First-principles data

PBEsol + SOC gives AuMg$_{2}$Sr in Cmcm a ħω_p,a of 4.4 eV, a b-axis plasma energy of 3.1 eV and a c-axis plasma frequency of 3.4 eV. r2SCAN predicts that pentacopper silicide (Cu$_{5}$Si) in P$\bar{6}$2m has an ω$_{p}$ of 7.2 eV, a r.m.s. band velocity at the Fermi level of 0.86 ×10⁶ m/s, a logarithmic average phonon frequency ω$_{log}$ of 17 meV, an Allen–Dynes root-mean-square phonon frequency ω$_{2}$ of 22 meV, an electron-phonon coupling constant λ times mean square phonon energy of 160 meV² and a phonon energy at which the cumulative electron-phonon coupling λ(ω) reaches half its total of 17 meV. PBEsol + SOC predicts that Zr$_{5}$SiSb$_{3}$ in P6$_{3}$/mcm has a ħω_p,a of 2.1 eV and a c-axis plasma frequency of 2.8 eV. PBEsol + SOC predicts that SnCuMg in F$\bar{4}$3m has an ω$_{p}$ of 6.9 eV, a r.m.s. band velocity at the Fermi level of 1.02 ×10⁶ m/s, a logarithmic average phonon frequency ω$_{log}$ of 15 meV, an Allen–Dynes root-mean-square phonon frequency ω$_{2}$ of 19 meV, an electron-phonon coupling constant λ times mean square phonon energy of 91 meV² and a phonon energy at which the cumulative electron-phonon coupling λ(ω) reaches half its total of 17 meV. r2SCAN predicts that Ni$_{4}$Pr$_{3}$Ge$_{4}$ in Immm has an ω$_{p}$ of 3.5 eV, a r.m.s. band velocity at the Fermi level of 0.36 ×10⁶ m/s, a logarithmic average phonon frequency ω$_{log}$ of 12 meV, an Allen–Dynes root-mean-square phonon frequency ω$_{2}$ of 15 meV, an electron-phonon coupling constant λ times mean square phonon energy of 120 meV² and a phonon energy at which the cumulative electron-phonon coupling λ(ω) reaches half its total of 12 meV. r2SCAN predicts that Ru$_{2}$B$_{3}$ in P6$_{3}$/mmc has an ω$_{p}$ of 4.9 eV, a r.m.s. band velocity at the Fermi level of 0.68 ×10⁶ m/s, a D(E$_{F}$) including both spins of 0.18 per eV per atom, an electron-phonon coupling strength of 0.13, a transport electron-phonon coupling constant of 0.13 and a median phonon energy weighted by α_tr²F(ω)/ω of 32 meV. PBEsol + SOC predicts that ordered Hf$_{0.5}$Ti$_{0.5}$B$_{2}$ in P6/mmm has an ω$_{p}$ of 4.0 eV, a r.m.s. band velocity at the Fermi level of 0.69 ×10⁶ m/s, a D(E$_{F}$) including both spins of 0.12 per eV per atom, an electron-phonon coupling strength of 0.11, a transport electron-phonon coupling constant of 0.12 and a median phonon energy weighted by α_tr²F(ω)/ω of 41 meV. PBEsol + SOC gives rock-salt LaSb in Fm-3m an ω$_{p}$ of 1.6 eV, a r.m.s. band velocity at the Fermi level of 0.47 ×10⁶ m/s, a logarithmic average phonon frequency ω$_{log}$ of 13 meV, an Allen–Dynes root-mean-square phonon frequency ω$_{2}$ of 14 meV, an electron-phonon coupling constant λ times mean square phonon energy of 19 meV² and a phonon energy at which the cumulative electron-phonon coupling λ(ω) reaches half its total of 16 meV.